Calculated properties

strontium copper molybdenum oxide Sr$_3$CuMoO$_6$ (C2/c, no. 15) by DFT-PBEsol -> average Mo-site bond length (6 nearest neighbors) 1.983 Å
La$_4$MoSbSe$_2$ (P2/m, no. 10) by DFT-PBEsol -> average Mo-site bond length (6 nearest neighbors) 2.981 Å
zirconium molybdenum selenide ZrMoSe$_4$ (P2/m, no. 10) by r²SCAN+rVV10 -> average Mo-site bond length (6 nearest neighbors) 2.579 Å
barium molybdenum oxide Ba$_2$Mo$_3$O$_8$ (C2/m, no. 12) by DFT-r2SCAN -> average Mo-site bond length (6 nearest neighbors) 2.057 Å
molybdenum titanium telluride MoTiTe$_4$ (P2/m, no. 10) by r²SCAN+rVV10 (remark: doubtful: a missing or small moment may come from starting with too little spin, or none) -> average Mo-site bond length (6 nearest neighbors) 2.750 Å
VMoS4 (C2/m) by rVV10 -> average Mo-site bond length (6 nearest neighbors) 2.424 Å
MoZr5N5 (C2/m) by DFT-r2SCAN -> average Mo-site bond length (6 nearest neighbors) 2.291 Å
molybdenum zirconium tin sulfide Mo$_2$ZrSnS$_8$ (P2/m, no. 10) by r²SCAN+rVV10 -> average Mo-site bond length (6 nearest neighbors) 2.457 Å